{"compound": "α-AlF3(01-12) with one added AlF3 unit", "system": "reaction Al(py)* + 3 F* → AlF3(py)(g) (py = pyridine) at the added Al atom (originally bonded to 5 F), 1.92 nm² cell", "method": "HSE06-D3(BJ)//r2SCAN+rVV10", "remark": "not checked against measurements; a state may be metastable", "desorption energy of the etch product [eV]": 2.40}
{"compound": "chlorinated m-HfO₂(1̄11) with 9.2 Cl/nm²", "system": "reaction Hf(C2H5)3* + Cl* → Hf vacancy + HfCl(C2H5)3(g) at a top Hf atom (originally bonded to 4 O and 3 Cl), 1.31 nm² cell", "method": "HSE06-D3(BJ)//r2SCAN+rVV10", "remark": "not checked against measurements; includes the strain of a crowded layer; may include a rearrangement of the surface", "desorption energy of the etch product [eV]": 1.80}
{"compound": "bare α-Al2O3(0001)", "system": "reaction Al(hfac)3* + 3 H* (on O) → Al vacancy holding 3 H + Al(hfac)3(g) at a top Al atom (originally bonded to 3 O), 1.37 nm² cell", "method": "HSE06-D3(BJ)//r2SCAN+rVV10", "remark": "not checked against measurements; a state may be metastable; crowded by its periodic images", "desorption energy of the etch product [eV]": 4.50}